Computed values

Q: What does PBEsol give for Be2Cu2Lu [I4/mmm]?
A: The theoretical density is 8.12 g cm⁻³ and the DOS(EF) is 0.57 per eV per atom.